Simulation summary

Q: What does RPBE//rev-vdW-DF2 give for a MeCp adlayer on the Ir(111) surface (1.03 nm² cell) (remark: not checked against measurements; a forced packing, past saturation)?
A: The mean formation energy per adsorbate (3.9 per nm², against CH4(g) and H2(g)) is 7.86 eV.

Q: What does RPBE//rev-vdW-DF2 give for CH3C adsorbed on IrSi(011) with Si termination (axes b < a < c) (1.57 nm² cell) (remark: not checked against measurements)?
A: The mean formation energy per adsorbate (0.6 per nm², against CH4(g) and H2(g)) is 2.69 eV and the mean formation energy per adsorbate (2.5 per nm², against CH4(g) and H2(g)) is 2.88 eV.

Task: estimate the optB88-vdW//rev-vdW-DF2 result for an adsorbed (CH3)3CN layer on Si-terminated h-MoSi2(10-11) (1.78 nm² cell) (remark: not checked against measurements; the surface itself rearranges; at best metastable in rev-vdW-DF2; may be far too high, as forms that rebuild the surface were set aside).
Answer: mean formation energy per adsorbate (5.1 per nm², against CH4(g), NH3(g) and H2(g)) 3.15 eV

Q: What does optB88-vdW//rev-vdW-DF2 give for atomic fluorine adsorbed as a layer on Rh(211) (1.07 nm² cell) (remark: the surface itself rearranges)?
A: The mean formation energy per adsorbate (15.0 per nm², against F2(g)) is -2.43 eV.

Q: What does RPBE//rev-vdW-DF2 give for atomic fluorine adsorbed as a layer on Ru(0001) (1.02 nm² cell) (remark: at best metastable in rev-vdW-DF2; a forced packing, past saturation)?
A: The mean formation energy per adsorbate (21.6 per nm², against F2(g)) is -1.41 eV.

Task: estimate the RPBE//rev-vdW-DF2 result for the Ni/Si-terminated NiSi(010) surface with an adsorbed CHC layer (lattice constants b < a < c) (1.16 nm² cell) (remark: not checked against measurements; the surface itself rearranges; at best metastable in rev-vdW-DF2).
Answer: mean formation energy per adsorbate (11.3 per nm², against CH4(g) and H2(g)) 4.34 eV

Q: What does r2SCAN+rVV10//rev-vdW-DF2 give for an adlayer of atomic C on Al-terminated θ-CuAl2(001) (1.46 nm² cell) (remark: not checked against measurements; the surface itself rearranges; lies above a mixture of thinner and denser layers in rev-vdW-DF2)?
A: The mean formation energy per adsorbate (5.5 per nm², against CH4(g) and H2(g)) is 2.05 eV.

Q: What does optB88-vdW//rev-vdW-DF2 give for an adlayer of atomic H on Co/Si-terminated CoSi2(110) (1.21 nm² cell) (remark: not checked against measurements; the surface itself rearranges; at best metastable in rev-vdW-DF2)?
A: The mean formation energy per adsorbate (23.9 per nm², against H2(g)) is 0.04 eV.